DFT results

r2SCAN+rVV10 gives a surface N atom (bonded to 6 Ti; 2.2 Å below the surface's top heavy atom; one of 13 alike) of bare, unpassivated (100) TiN a N-Ti bond length (min) of 2.00 Å and a d_max(N–Ti) of 2.13 Å.